Compound, Space group, Functional, Remark, Highest phonon wavenumber at q = 0 (without LO–TO splitting) [1/cm]
Ga2B4N3P3, P3m1, PET-MAD-S 1.6 (machine-learned potential), without LO-TO splitting, 1201
triclinic C₃H₂₀Cl₂N₂O₅Pt, "P1̄, no. 2", r2SCAN+D3(BJ), without LO-TO splitting, 3780